Simulation summary

formula & symmetry & method & maximum absolute site-projected moment within Cr spheres [Bohr magnetons] \\
\hline
CdCr$_{4}$MgO$_{8}$ & F$\bar{4}$3m & DFT-HSE06 & 2.47 \\